Simulation summary

Sb2AsS2 (C2/m), substitutional zinc impurity at the antimony site (3-fold site), substituted fraction x = 1/12 / r2SCAN (remark: doubtful: it includes the strain energy of another functional's geometry) / energy of substitution 0.58 eV
tilasite (CaMgAsO4F), substitutional phosphorus impurity at the arsenic site, substituted fraction x = 1/4 / PET-OMat-S (machine-learned potential) / energy of substitution -3.87 eV
Sc10Ge3Te3 (P-62m), substitutional bismuth impurity at the scandium site (next to 3 Ge, 10 Sc and 2 Te), substituted fraction x = 1/20 / r2SCAN / energy of substitution 1.94 eV
L10 VRh, substitutional silver impurity at the vanadium site, substituted fraction x = 1/16 / r2SCAN / energy of substitution 1.49 eV
InGa5AlAs7 (Cm), substitutional selenium impurity at the arsenic site (site 7 of 7), substituted fraction x = 1/21 / HSE06 (remark: doubtful: it includes the strain energy of another functional's geometry) / energy of substitution 0.83 eV
stannite Cu2CdSnTe4, substitutional arsenic impurity at the cadmium site, substituted fraction x = 1/4 / r2SCAN / energy of substitution 2.28 eV
ordered Cd0.5Zn0.5Se (C2), substitutional chlorine impurity at the selenium site (next to 1 Cd and 3 Zn), substituted fraction x = 1/18 / r2SCAN / energy of substitution 0.92 eV
Sr3Ga2As4 (C2/m), Zn substituting for Ga, 1 in 6 / HSE06 / energy of substitution 0.51 eV